[BLYP] LaPdAl5 (P4/mmm): E_form = -0.53 eV/atom